r2SCAN gives PbSSeSn [R3m] a volume of 27.0 Å³/atom.
SevenNet-l3i5 (machine-learned potential) gives BeHgMg₂S₄ [R3m] a volume of 21.8 Å³/atom.
r2SCAN gives Al₂As₂InSb [Pm] a volume of 26.6 Å³/atom.
r2SCAN gives Cu₄NbPt [F-43m] (-0.8% biaxial strain in the (110) plane) a volume of 12.7 Å³/atom.
HSEsol gives In5N2P2Sb [R3m] a volume of 22.2 Å³/atom.
LDA predicts that AgGeSb [F-43m] has a volume of 22.3 Å³/atom.
LDA gives HgSe₂Zn [P-4m2] a volume of 24.5 Å³/atom.
r2SCAN+rVV10 gives GaPtV [P6₃/mmc] (remark: not the ground state; doubtful) a volume of 14.2 Å³/atom.